Computed values

- RbGe3TaO9 (P-6c2): r²SCAN static permittivity 9.0
- monoclinic NbAlO₄, at 600 K: r²SCAN lattice thermal conductivity 5.7 W/(m K), isotopically pure lattice thermal conductivity 5.7 W/(m K), lattice thermal conductivity in 100 nm grains 4.2 W/(m K), lattice thermal diffusivity 1.8 mm²/s, isochoric heat capacity 3.16 MJ/(m³ K), heat capacity weighted anharmonic linewidth percent of frequency 3.8